First-principles data

With r²SCAN+rVV10, we obtain for a (001)-cut slab of θ-Al₂O₃ (C2/m) with 6 cationic layers and vacuum on both sides (hkl for a 11.8 × 2.9 × 5.6 Å cell, 2×1 in-plane cell, +1 NH₃ per face per 34 Å²) (remark: not checked against measurements; sensitive to the arrangement of H) a Δ(E_vac − E_VBM) relative to the bare film (bulk VBM, mean of the two faces) of -3.10 eV.